- InCuSeS in No. 1, P1 chemical order, 58% hetero-pairs: hybrid DFT (HSE06) (remark: doubtful: it includes the strain energy of another functional's geometry) ΔE vs. Cc order 36.81 meV/atom
- Cu$_2$SiS$_3$ in No. 8: hybrid DFT (HSE06) (remark: doubtful: it includes the strain energy of another functional's geometry) ΔE vs. Cc order 147.1 meV/atom